Calculated properties

Q: What does DFT (PBEsol) give for monoclinic MgPb2Se4Sn in Pm, no. 6?
A: The directionally averaged hole effective mass (harmonic mean) is 0.400 m0, the GH is 5.28 GPa, the Hill Young's modulus EH is 14.71 GPa, the Poisson's ratio (Hill) is 0.393 and the longitudinal wave speed cL in a polycrystal is 2.235 km/s.

Q: What does r2SCAN meta-GGA give for hexagonal AlAuZr in P63/mmc, no. 194 (ε_[11-20] = +3%, uniaxial) (remark: without LO-TO splitting)?
A: The top zone-centre optical mode is 318 cm^-1.